First-principles data

Task: estimate the r2SCAN+D3(BJ) result for Ag5 Sn1 (P-62m) ((0001) biaxial strain, ε_∥ = +2%, ε_⊥ = 0) (remark: doubtful).
Answer: strain energy per atom 9.912 meV atom⁻¹

Task: estimate the hybrid DFT (HSE06) result for Au4SiP (R-3m).
Answer: density of states N(E) averaged over approximately E_F ± 0.2 eV 0.325 states/eV per atom, G_H 28.26 GPa, Hill Young's modulus E_H 78.61 GPa, C11 156.2 GPa, C12 100.6 GPa and C13 101.7 GPa